Simulation summary

rMS-RPBEl gives the (0001) facet of calcium indium nitride (Ca3InN3) (space group P63/m, #176) (film thickness 12.5 Å) (remark: doubtful: it includes the strain energy of another functional's geometry) a surface energy of 0.45 J/m².